Calculated properties

With r²SCAN, we obtain for AgZnAl4 [C2/m] an ε″ (interband, 0.5 eV) of 118, an ε″ (interband, 0.75 eV) of 65, an ε″ (interband, 1 eV) of 47, an ε″ (interband, 1.25 eV) of 45, an ε″ (interband, 1.5 eV) of 39 and an ε″ (interband, 2 eV) of 29.

Calculations on YSc2Pt2In3 [No. 38] with r²SCAN yield an orbital-resolved DOS at E_F for Y 4d (eV⁻¹ per Y atom) of 0.68, an orbital-resolved DOS at E_F for Sc 3d (eV⁻¹ per Sc atom) of 0.80, an orbital-resolved DOS at E_F for Pt 5d (eV⁻¹ per Pt atom) of 0.13, an orbital-resolved DOS at E_F for In 5s (eV⁻¹ per In atom) of 0.034 and an orbital-resolved DOS at E_F for In 5p (eV⁻¹ per In atom) of 0.43.

Calculations on Li3TlIn2O6 [No. 12] with HSE06 yield a calculated minimum direct energy gap of 3.17 eV, a calculated energy gap including spin-orbit interaction of 3.02 eV and a calculated lowest direct bandgap including spin-orbit interaction of 3.16 eV.

With r2SCAN+U, we obtain for Ca2CrSbO6 [P21/c] a depth of the other spin channel's band edge below the valence band maximum of 1.30 eV and a spin splitting between the conduction band edges of 0.49 eV.